- tetragonal Nb5 Si3 in I4/mcm, No. 140: r²SCAN mass density 7.13 g/cm^3, formation energy with respect to competing phases 44 meV per atom, energy of cohesion 6.46 eV per atom, DOS(EF) 0.47 per eV per atom; vs measured: density = 7.16 g/cm³
- orthorhombic Er1 O4 Rb5 in Pmmn, No. 59: PBEsol, with the gap widened to HSE06's (remark: 4f levels left out) ion-clamped dielectric constant (Eg increased to the HSE06 value) 2.8, ε_static (Eg widened to the HSE06 value) 8.0
- monoclinic Mo1 Ta1 Ti1 in Cm, No. 8, spin-paired calculation: r2SCAN+rVV10 enthalpy of formation -0.07 eV per atom
- MnGa2O4 in Fd-3m: HSE06, on the structure from r2SCAN, of the electrons alone, at long wavelengths birefringence magnitude 0.000, index of refraction 1.926
- cubic perovskite BaSnO3(210) surface: r2SCAN+rVV10 E_surf 1.66 J/m2
- AlGeO3 in P-31m: r²SCAN enthalpy of formation -2.46 eV per atom
- δ-FeAl3Si2(100) surface in Pbcn, No. 60, spin-paired calculation: r²SCAN E_surf 1.42 J/m2
- monoclinic In1 Sb1 Se1 in Pm, No. 6: r²SCAN K0 16 GPa
- monoclinic C1 Hf3 S3 in P2_1/m, No. 11: r²SCAN enthalpy of formation -1.63 eV per atom
- rhombohedral O6 Sb1 Sc1 Zn2 in R3, No. 146: r2SCANh (remark: without LO-TO splitting) highest optical phonon frequency at Γ 739 cm^-1
- ThPtSi in P-6m2, (11-22) surface: r²SCAN work function Φ 3.61 eV
- tetragonal In2 Ir2 Sr1(100) surface in I4/mmm, No. 139: r2SCAN+rVV10 E_surf 1.29 J/m2
- tetragonal Al1 Mo1 Si1 in I4mm, No. 107: r2SCAN+rVV10 photon-energy span of the hyperbolic band 0.00 eV, C* 10, L* 66, a* (+ red, − green) 5, b* value -8, minimum ħω_p over polarizations 3.00 eV
- α-LiFeO2-type LiInO2: strained cells' stresses (r2SCAN) longitudinal elastic modulus (AMSET input) 190 GPa
- Ce5Ti2O12 in C2/m: Boltzmann equation in r2SCAN proportion of κL due to wave-like phonon tunnelling at 300 K (Boltzmann equation, r2SCAN) 11.46 %, ⟨Γ/ω⟩ (phonon BTE, r2SCAN, 300 K) 3.83 %
- TbPdIn in P-62m: r²SCAN (remark: 4f moments left out) net magnetization 0.00 Bohr magnetons per atom